DFT results

With DFT-HSE06, we obtain for an Au dopant on a Si site in amorphous Si42.86N57.14 (mean over sites) (remark: this method failed its lab check in oxides; a learned potential made the glass) a (0/-) level relative to the valence band maximum of 0.96 eV, a (0/-) level's depth below the conduction band minimum of 3.25 eV, a (-/2-) level relative to the valence band maximum of 2.26 eV, a (-/2-) level's depth below the conduction band minimum of 1.95 eV, a (2-/3-) level relative to the valence band maximum of 2.54 eV and a (2-/3-) level's depth below the conduction band minimum of 1.67 eV.

Calculations on a Cu dopant on a Si site in amorphous Si40N40O20 (mean over sites) with DFT-HSE06 (remark: this method failed its lab check in oxides; a learned potential made the glass) yield a (0/-) level relative to the valence band maximum of 0.89 eV, a (0/-) level's depth below the conduction band minimum of 3.80 eV, a (-/2-) level relative to the valence band maximum of 2.01 eV and a (-/2-) level's depth below the conduction band minimum of 2.68 eV.

Calculations on a B interstitial in amorphous Zr33.33O66.67 (mean over sites) with DFT-HSE06 (remark: this method failed its lab check; a learned potential made the glass) yield a (3+/+) level relative to the valence band maximum of 4.21 eV and a (3+/+) level's depth below the conduction band minimum of 1.00 eV.

Calculations on a Cu interstitial in amorphous Hf33.33O66.67 (mean over sites) with DFT-r2SCAN (remark: the same calculation in HSE06 failed its lab check; a learned potential made the glass) yield a (3+/2+) level relative to the valence band maximum of 0.20 eV, a (2+/+) level relative to the valence band maximum of 1.30 eV, a (+/0) level relative to the valence band maximum of 3.97 eV, a (0/-) level relative to the valence band maximum of 3.23 eV and a (+/-) level relative to the valence band maximum of 3.60 eV.

With DFT-r2SCAN, we obtain for an Au dopant on a Ti site in amorphous Ti33.33O66.67 (mean over sites) (remark: the same calculation in HSE06 failed its lab check; a learned potential made the glass) a (0/-) level relative to the valence band maximum of 0.58 eV, a (-/2-) level relative to the valence band maximum of 2.16 eV, a (2-/3-) level relative to the valence band maximum of 1.62 eV and a (-/3-) level relative to the valence band maximum of 1.89 eV.

With DFT-r2SCAN, we obtain for a Cu dopant on a Hf site in amorphous Hf12.5Al25O62.5 (mean over sites) (remark: the same calculation in HSE06 failed its lab check; a learned potential made the glass) a (0/-) level relative to the valence band maximum of 0.43 eV, a (-/2-) level relative to the valence band maximum of 1.58 eV and a (2-/3-) level relative to the valence band maximum of 3.36 eV.